1. Hg5S4O14 [C2], gap: HSE06, wavelength: 589, thickness: 500: r2SCAN with independent particles and HSE06's gap, at 589 nm index of refraction at λ = 589 nm (if hν is below the direct bandgap) 2.06, birefringence at 589 nm (if below the direct band gap) 0.666
2. VO [Pmmn], gap: own, wavelength: 589, thickness: 500: r2SCAN+U with independent particles and r2SCAN+U's gap, at 589 nm index of refraction at λ = 589 nm (if hν is below the direct bandgap) 2.56, birefringence at 589 nm (if below the direct band gap) 0.148